DFT results

Q: What does r²SCAN+U, with HSE06's ε∞ give for α-Cu3V2O8 [P-1]?
A: The highest zone-centre vibrational frequency including the LO shift is 985 cm^-1 and the birefringence in the static limit is 0.724.

Task: estimate the r²SCAN result for ordered Sn0.5Ge0.25Si0.25 [I-42d].
Answer: bulk modulus B0 59 GPa

Task: estimate the r²SCAN result for Mn3 Rh13 [Im-3m].
Answer: average volume per atom 13.8 Å³/atom

Task: estimate the r²SCAN+rVV10 with the gap of HSE06, with independent particles result for Bi2OF4 [C2/c].
Answer: imaginary refractive index k of the film at 193 nm 0.50 and thin-film refractive index (n) at λ = 193 nm 3.04

Task: estimate the r²SCAN+rVV10 result for a (210)-oriented Ag2 Ga2 Se1 Te3 surface [C2].
Answer: surface energy 0.45 J/m^2

Q: What does AMSET without the carriers' screening of phonons (r²SCAN's bands fitted to HSE06's, with spin-orbit coupling) give for Sb2 Se2 Te1 [C2/m]?
A: The Seebeck coefficient calculated with AMSET at 600 K and an electron concentration of 10¹⁹ cm⁻³ is -271 uV/K.

Task: estimate the r²SCAN result for the (010) surface of InSb(P2O7)2 [Pna21].
Answer: valence band maximum below the vacuum level 8.79 eV

Q: What does r²SCAN give for P1 Ti1 [P63/mmc]?
A: The 300 K resistivity of 8-nm-wide square nanowires from r2SCAN, corrected for spin-orbit interaction where applicable is 43.7 μΩ-cm, the Drude momentum relaxation time of electrons at 300 K in r2SCAN, with any spin-orbit coupling correction included is 21.6 fs, the ρph(77 K) from Ziman's resistivity formula is 2.12 μΩ-cm, the unscreened free-carrier plasma energy (r2SCAN meta-GGA, any SOC correction included) is 2.86 eV, the (1/ρ)(dρ/dT) of the phonon-limited resistivity at 300 K in r2SCAN with any SOC correction is 0.414 % per K and the resistivity anisotropy ρ_max/ρ_min (r2SCAN, with any spin-orbit correction) is 1.44.